| Crystal | Symmetry | System | Theory | CBM depth below vacuum [eV] |
|---|---|---|---|---|
| Ca3Ag2F8 | P2/m | (100) facet, 13.3 Å thin film | r2SCAN+D3(BJ)-ATM | 3.42 |
| silver aluminium selenide (AgAlSe2) | P42/m | (101) facet, 12.9 Å thin film | r²SCAN | 3.32 |